[PBEsol on HSE06 geometries] diamond cubic Si (space group No. 227), substitutional Au impurity adjacent to Mn at an interstitial site (Au_Si–Mn_i), charge +1, spin 3/2, about C3v symmetry, nucleus: Au with 4 Si at 2.34 to 2.50 Å and 1 Mn at 2.57 Å, part of the defect, 2.57 Å from the atom with the most spin (remark: may be spin-contaminated; sensitive to the k-mesh): net unpaired spin inside the atomic Voronoi polyhedron = -0.108 electrons
[DFT (r2SCAN)] ZrSi2 (space group No. 63), free-standing (110) slab, 1.19 nm thick,, 20-layer slab, Si-terminated on both sides, outermost Si–Si interlayer spacing 0.37 Å before relaxation (remark: not checked against measurements): E − E_bulk per atom (0 K, μ of excess atoms set to that of diamond-cubic Si) = 0.300 eV atom⁻¹, excess energy normalized by nominal surface area (T = 0 K, extra atoms referred to diamond-phase Si) = 1.71 J m⁻²
[r²SCAN+rVV10] short-circuited Ir(111)/Hf0.5Zr0.5O2(111)/Ir(111) capacitor with the film in the ferroelectric Pca2_1 phase, 6 cation planes thick, ordered alloy, fcc Ir strained to fit the film, abrupt single-domain model, polarization counted from cubic fluorite, polarized from bottom to top, with one O vacancy just above cation plane 1 from the bottom (by its place in the cubic fluorite), on a site that is fourfold in the bulk, one per 45 Å², neutral cell (remark: not checked against measurements; includes a local reversal of the film's polarization): uncorrected E_vac relative to O2 at 0 K = 4.03 eV
[rev-vdW-DF2] H(ads) on RuAl(100) (Al termination, CO precoverage 11.2 nm⁻²), in-plane cell area 1.07 nm² (remark: an adsorbed state may be short-lived): minimum adsorbate–surface H–Ru distance = 1.68 angstrom
[r²SCAN on r²SCAN+rVV10 geometries] clean Cu2O(111) surface, reacted SiH4 (split into SiH3 (on Cu and O) and H (on Cu)), adsorbate coverage of 0.81 per nm² (remark: another termination may be more stable; the surface is metastable, as it has a lower form; includes a rearrangement of the slab; other products may be lower): adsorbate-induced vacuum level shift relative to the adsorbate-free surface = -0.29 eV
[r²SCAN+rVV10 with HSE06 band edges] alpha-MoTe2, Cr-for-Mo substitution (Cr_Mo), best-case growth conditions for incorporation, μ_Cr = -1.16 eV and μ_Mo = -0.92 eV with the elemental standard states as zero (remark: a lower state may be missing; the defect may not keep this charge in a larger cell; not checked against measurements): formation energy in the +1 charge state with the Fermi level at the valence band maximum = 1.40 eV
[harmonic transition-state theory on r²SCAN+rVV10//rev-vdW-DF2] reaction RhCl(CO)2* + Si* → Rh(CO)2* + SiCl* on Si-terminated MnP-type RhSi(011) (axes b < a < c) precovered with 12.6 Si per nm², in-plane cell area 1.58 nm² (remark: the same calculation in rev-vdW-DF2 missed its lab check on clean surfaces' barriers; the surface itself rearranges; an adsorbed state may be short-lived; it may split as it lands; the search may have missed a lower arrangement of the layer; may be too fast, as any rise to the separated fragments isn't counted): base-10 logarithm of the per-site forward rate constant in s⁻¹ at 200 °C and unit coverages = 5.3, base-10 logarithm of the per-site forward rate constant in s⁻¹ at 300 °C and unit coverages = 6.6, base-10 logarithm of the per-site forward rate constant in s⁻¹ at 400 °C and unit coverages = 7.6
[PBE0-D3(BJ)/SMD//B3LYP-D4 with 12 explicit outer waters] [TaO(C3H2O4)(OH)2(H2O)]⁻ + C3H4O4 = [Ta(C3H2O4)(C3H3O4)(OH)3]⁻ + H2O (aqueous), ligand, in any protonation state: malonate (remark: not checked against measurements, and ωB97M-V/SMD's mean absolute error on binding constants is 2.5 log units): decimal logarithm of the equilibrium constant K at 25 °C = 2.7
[HSE06 on r²SCAN geometries] amorphous In-Ga-Zn-O (In:Ga:Zn = 5:1:6), O atom (bonded to 1 In and 3 Zn at 1.98 to 2.11 Å), melt-quench model no. 6, without defects (remark: such values missed their lab check; a learned potential made the glass): ¹⁷O NMR quadrupolar coupling parameter C_Q = -3.36 MHz
[scalar-relativistic PBE0] isolated neutral Hf–Tl atom pair, lowest electronic state found, relative to the separated-atom limit (remark: not checked against measurements): interaction potential at an internuclear distance of 0.45 Å = 7700.9 eV, interaction potential at an internuclear distance of 0.5 Å = 5398.4 eV, interaction potential at an internuclear distance of 0.6 Å = 2753.2 eV, interaction potential at an internuclear distance of 0.7 Å = 1520.5 eV, interaction potential at an internuclear distance of 0.8 Å = 878.5 eV, interaction potential at an internuclear distance of 0.9 Å = 525.9 eV
[r²SCAN+rVV10] vacancy-compensated Ga-doped Pca2₁ ZrO2, Ga on 6.25% of cation sites and vacancies on 1.56% of O sites, uniform cation-plane-crossing switching path through Pbcm (oxygen crosses), (001) film, ε_biax = +3%, one quasirandom Zr30Ga2O63 cell (remark: the polar phase is strongly distorted): anion switching displacement relative to the cations (mean) = 0.829 angstrom, path-averaged effective charge of an anion = -2.08 e
[PBEsol on rescaled r²SCAN geometries] TiSi (space group No. 62), I diffusing interstitially, in its equilibrium configuration I kicks out a host Si atom and occupies its site (remark: not checked against measurements; the lowest interstitial has a host atom off its site, which may take a high barrier to reach; in the undisturbed crystal it would dissolve less, bind to vacancies much more strongly and perhaps move faster; the small cell strains the interstitial, raising its energy; the small cell strains the saddle, raising its energy): E_m along [100] (no ZPE) = 2.09 eV, migration energy E_m along [100] including r2SCAN ZPE = 2.08 eV
[DFT (r2SCAN)] Ge3N4 (space group P63/m), β-Si3N4-type structure, in tension along [2-1-10], other stresses relaxed: shortest Ge–N bond length at peak stress among bonds present in the unstrained crystal = 1.82 angstrom, maximum Ge–N bond length at peak stress (bonds as defined in the unstrained crystal) = 2.08 angstrom
[r²SCAN+rVV10] fluorinated w-ZnO(10-10) bearing 11.9 F per nm², etch step *ZnF2 + HCl(g) → *ZnF2-Cl + H (on 1 O), where Cl is shared with Zn (HCl splitting its H-Cl bond), simulation cell of 1.34 nm² (remark: not checked against measurements; the surface is metastable, as it has a lower form): adsorption energy of the pre-reaction complex (negative if exothermic) = -0.39 eV, ΔE_rxn from isolated reactants to product = -1.11 eV
[DFT (r2SCAN)] amorphous In-Ga-Zn-O (In:Ga:Zn = 3:2:1), O atom (bonded to 2 In and 2 Ga; 3.90 Å from the defect) at interstitial H (charge +1; as a hydroxyl; nearest metals Zn at 2.3 Å, Ga at 2.4 Å, In at 2.6 Å, Ga at 3.0 Å and In at 3.0 Å) (remark: not checked against measurements; a learned potential made the glass; without the cell's charged background, about 0.2 eV higher per unit of positive charge; with the core hole its sign may differ): initial-state contribution to the O 1s binding energy shift from the average over O atoms in the defect-free film = 0.30 eV, defect-induced initial-state shift in the O 1s binding energy of the same atom = 0.00 eV
[a collision-limit estimate on CCSD(T)//PBE0-D3(BJ)] gas-phase reaction Ti(vinyl)(OMe)3 → Ti(OMe)3 + vinyl (remark: not checked against measurements): upper-bound log10 k(p→∞) at 200 °C, with k in s⁻¹ = -11.1, upper-bound log10 k(p→∞) at 300 °C, with k in s⁻¹ = -5.7, upper-bound log10 k(p→∞) at 400 °C, with k in s⁻¹ = -2.0